Calculated properties

| crystal | symmetry | case | functional | remark | result |
|---|---|---|---|---|---|
| stack of monoclinic HfO2(001) between Ti3AlC(001) electrodes | - | interface-1 | LAK | one small model of the interface; the same calculation in HSE06 failed its lab check | metal/oxide electron barrier height 0.69 eV |
| the aqueous cleavage of the Si-N bond of SiF3-NHSiH3 (a cluster model of silicon nitride) by water (helped by H2PO4⁻) | - | 3 further explicit waters, etchant at 1 mol/L, associative path | r²SCAN-D4/SMD//B3LYP-D4 | this method missed its lab check; in ωB97M-V/SMD it lies below a neighboring minimum, so is no barrier from that side | free energy of the H-transfer transition state TS4 relative to the isolated reactants at 25 °C -41.4 kJ mol⁻¹; Gibbs energy of the seventh transition state relative to the separated reactants (H transfer, 25 °C) -40.7 kJ/mol |
| gaseous Ga(NMe2)2 | - | name: bis(dimethylamido)gallium | binary-encounter-Bethe (BEB) theory on Hartree-Fock orbitals with an ωB97M-V threshold | not checked against measurements | total EI cross section (50 eV) 17.3 Å²; total EI cross section (70 eV) 18.4 Å²; total EI cross section (100 eV) 18.1 Å²; total EI cross section (200 eV) 14.6 Å²; total EI cross section (500 eV) 8.77 Å²; total EI cross section (1000 eV) 5.41 Å² |
| elementary step CH₃CHCH* + O* → CH₃CHC* + OH* on Co(0001) | - | - | harmonic transition-state theory on rev-vdW-DF2 | this method missed its lab check on barriers | lg(k_f/s⁻¹) at 200 °C, site-normalised, unit coverages 3.6; lg(k_f/s⁻¹) at 300 °C, site-normalised, unit coverages 5.3; lg(k_f/s⁻¹) at 400 °C, site-normalised, unit coverages 6.5; log₁₀(k_−1/s⁻¹), reverse step, per site with θ = 1 for each reacting adsorbate, T = 300 °C 5.2 |
| the gas-phase dissociation CuClBr⁻ → CuCl + Br⁻ | - | - | ωB97M-V//ωB97X-D3(BJ) | not checked against measurements; the double hybrid and the other functionals disagree | ΔE of dissociation at 0 K 2.96 eV |
| methylated amorphous SiO2 (a model of SiOCH), with 2.8 Si-CH3 and 1.4 OH per nm² | - | reaction OctSH → C8H17S* + H* (by S-H scission, opening one of the surface's Si-O bonds; OctSH = 1-octanethiol), 2.90 nm² cell, gas at 10 Pa | transition-state theory on ωB97M-V//r²SCAN+rVV10 | r2SCAN+rVV10 missed its lab check on sticking probabilities; one patch of a glass that a learned potential made; the slab may have a lower form | Arrhenius activation energy at 250 °C, relative to the adsorbed state 1.53 eV; log10 of the forward rate constant from the adsorbed state (s⁻¹) at 250 °C -2.3; log10 of the rate constant of the reverse reaction in s⁻¹ at 250 °C 1.7; log10 of the site-normalised forward rate (s⁻¹) at 250 °C, reverse step neglected -9.0 |
| Mo(110) with 3.6 F per nm² on its terrace | - | etch step *MoOF + *F → MoOF2(g) (the Mo is an adatom, and takes F from the terrace), 1.12 nm² cell | rev-vdW-DF2//r²SCAN+rVV10 | not checked against measurements; the open-shell product is less sure | ΔE to the separated products 4.86 eV; energy of the desorbed gaseous product relative to its adsorbed state 4.17 eV; energy to desorb the gaseous product from its lowest-energy adsorbed form found 4.31 eV |
| tetragonal (P42/nmc) HfO2 with Al on 12.5% of the cation sites and compensating vacancies on 3.12% of the O sites, with the dopants filling adjacent cation planes in turn, normal to the polar phase's a axis | - | variable-cell relaxation to zero stress, Hf₂₈Al₄O₆₂ supercell | r²SCAN+rVV10 | the tetragonal cell is distorted, and is tetragonal only on average | volume per cation site 32.49 Å³ |
| c-Si | - | oxygen–indium defect pair (Oᵢ–In_{Si}), charge 0, spin 1/2, about Cs symmetry, nucleus: Si with 1 O at 1.64 Å and 3 Si at 2.33 to 2.35 Å, 3.18 Å from the atom with the most spin | r²SCAN on HSE06 geometries | the isotropic part lacks core polarization | A_iso(²⁹Si) -16.9 MHz; axial spin-dipolar term b of the ²⁹Si A-tensor (A∥ = a_iso + 2b) -1.90 MHz |
| amorphous Al2O3 with 7.2 OH per nm² | - | reaction O-H* + HfCl4 → O-HfCl3* + HCl at a full inhibitor layer of ethanol (bound by EtOH + OH* → C2H5O* + H2O; 5.4 per nm²), 1.11 nm² cell, gas at 10 Pa | transition-state theory on rev-vdW-DF2//r²SCAN+rVV10 | not checked against measurements; one patch of a glass that a learned potential made; the slab has a lower form; with estimated vibrations | log10 of the net rate per site in s⁻¹ at 150 °C, ignoring competing reactions -4.7; log10 of the net rate per site in s⁻¹ at 250 °C, ignoring competing reactions -3.9; log10 of the net rate per site in s⁻¹ at 350 °C, ignoring competing reactions -3.2 |
| AlCl₃/IrO₂(110), clean surface | - | molecular adsorption, coverage 0.83 nm⁻² | r²SCAN+rVV10 | partly dissociated, with a bond stretched by over 18%; the thin slab distorts | d_min(Cl_ads-Ir_surf) 2.31 Å; d_min(Al_ads-O_surf) 1.86 Å; maximum adsorption-induced Al–Cl bond length change 0.485 Å |
| amorphous In-Ga-Zn-O (In:Ga:Zn = 1:3:2) | - | O atom (bonded to 2 Ga and 2 Zn at 1.94 to 2.10 Å), no defects, quench #3 | HSE06 on r²SCAN geometries | such values missed their lab check; a learned potential made the glass | ¹⁷O C_Q 3.14 MHz |
| Σ55 (9-52)[11-2] symmetric tilt grain boundary in fcc Ir | - | - | r²SCAN | not checked against measurements | work of separation relative to the crystal's relaxed free surfaces 4.57 J m⁻²; energy per unit area to cleave the defect-free crystal along the boundary planes 6.45 J m⁻² |
| SnO₂ (P42/mnm) doped on the O site at an atomic ratio Cl/(Cl + O) = 1.04% (5.7×10²⁰ cm⁻³) | - | periodically arranged neutral dopants, cell fixed to the undoped r2SCAN one, site point group mm2, spin-orbit interaction omitted | TASK on r²SCAN geometries | not checked against measurements; another form is close in energy, and other methods may prefer it | ε_F − ε_c for the undoped host with a jellium background at matched electron concentration 0.829 eV |
| Al8Mo3 | C2/m | Mo on Al's site paired with one Al vacancy, cell with β = 101° | RPBE + transition-state theory with r²SCAN vibrations | the same calculation in r2SCAN missed its lab check on diffusion in compounds; a lower path may exist | base-10 logarithm of the a-axis defect diffusivity in cm²/s at 300 °C -19.6 |
| gas-phase reaction PF3 + NH3 → PF2(NH2) + HF | - | - | r²SCAN-D4//PBE0-D3(BJ) | not checked against measurements; the barrier from the reactants' complex may be much higher | single-step enthalpy barrier at 298 K from separated reactants 96.4 kJ mol⁻¹ |
| amorphous In-Ga-Zn-O (In:Ga:Zn = 5:1:6) | - | In atom (with a share of the trapped electrons; neighbours O at 2.07, 2.11, 2.16 and 2.29 Å; nearest metal Zn at 2.69 Å; 2.02 Å from the defect) at an O vacancy (charge 0; the missing O was bonded to 2 In and 2 Zn; nearest metals Zn at 1.7 Å, In at 1.8 Å, In at 2.0 Å, Zn at 2.4 Å and Zn at 3.1 Å) | LAK on r²SCAN geometries | such values missed their lab check, which had only other elements; a learned potential made the glass | ¹¹⁵In quadrupole coupling C_Q (eQV_zz/h) -208 MHz; EFG asymmetry parameter η 0.76 |
| rock salt MgO | - | cobalt interstitial (Coᵢ), under the most favourable growth conditions for the dopant, Δμ_Co = 0 eV relative to the elemental phase | r²SCAN with HSE06 band edges | a lower state may be missing; not checked against measurements | E_form at the VBM (q = +2) 1.87 eV; E_form at the VBM (q = +1) 4.47 eV; E_form at the VBM (q = 0) 9.42 eV; E_form at the VBM (q = -1) 15.67 eV; formation energy with the Fermi level at midgap 7.74 eV |
| first transition state in the aqueous cleavage of the Si-C bond of Si(OH)3-CH2SiH3 (a cluster model of SiC or SiCO) by acid hydrolysis with H3O⁺ | - | 6 further explicit waters, etchant at 1 mol/L, direct path with no adduct; at this point: H transfer | ωB97M-V/SMD//B3LYP-D4 | - | Wiberg bond order (WBO) of the silicon–carbon bond to the leaving group 0.53; intrinsic atomic orbital (IAO) charge on the Si center 1.90 e; leaving-carbon IAO charge -1.13 e |
| cleavage of the Mo–O bond by aqueous H₂PO₄⁻ in the MoO₂(OH)-OMoO₂OH cluster model of MoO₃ | - | 3 additional explicit water molecules, 1 M etchant, pathway in which the metal first binds the incoming group | ωB97M-V/SMD//B3LYP-D4 | this method missed its lab check; the vibrations don't confirm a saddle; the metal has fewer neighbors than in many solids, so may react far more easily than its film; the metal may hold too few waters; ωB97M-V's barriers on metals are below measured ones; forms with a further bridge, which can be much lower, were left out | gas-phase electronic energy component of the Gibbs free energy of activation at 25 °C 61.5 kJ mol⁻¹; continuum solvation contribution to the Gibbs energy of activation at 25 °C -15.4 kJ mol⁻¹; contribution of the zero-point energy change to the free energy of activation at 25 °C -11.4 kJ mol⁻¹; finite-temperature enthalpy correction to the Gibbs free energy barrier (without ZPVE) at 25 °C -0.6 kJ mol⁻¹; entropy term (-TΔS) of the free energy barrier at 25 °C 0.8 kJ mol⁻¹ |
| gaseous GaMe(CH2SiMe3) | - | name: methyl(trimethylsilylmethyl)gallium | ωB97M-V//ωB97X-D3(BJ) | not checked against measurements | EA_adiab 1.19 eV |
| N + Sr system (two neutral atoms in free space) | - | lowest-lying state found, rV(r)/(Z_1Z_2) in atomic units | scalar-relativistic r²SCAN | not checked against measurements | ratio of the interatomic potential to the unscreened nuclear Coulomb repulsion at 1.6 Å 7.14e-05; ratio of the interatomic potential to the unscreened nuclear Coulomb repulsion at 1.8 Å -0.000664; ratio of the interatomic potential to the unscreened nuclear Coulomb repulsion at 2 Å -0.000863 |
| ferroelectric orthorhombic HfO₂ | - | substitutional boron impurity at the oxygen site (B_{O}), site 4a, first shell 3 × Hf and 1 × O at 2.21 Å on average, μ_i = μ_i(elemental) | HSE | not checked against measurements | E_form at the VBM (q = +3) -2.53 eV; E_form at the VBM (q = +2) 1.33 eV; E_form at the VBM (q = +1) 5.24 eV; E_form at the VBM (q = 0) 9.35 eV; E_form at the VBM (q = -1) 13.56 eV; E_form at the VBM (q = -3) 22.89 eV |
| InGaZnO₄ with an amorphous structure | - | Zn atom (bonded to 4 O; 3.93 Å from the defect) at an O vacancy holding one H (charge -1; as H on metal; the missing O was bonded to 3 In and 1 Ga; nearest metals In at 2.1 Å, In at 2.3 Å, Ga at 2.4 Å, In at 2.6 Å and Ga at 3.7 Å) | HSE06 on r²SCAN geometries | such values missed their lab check; a learned potential made the glass; metals trap two of the electrons, and in HSE06 such forms are almost never as stable as charge +1 | electric quadrupole interaction constant C_Q(⁶⁷Zn) -18.3 MHz |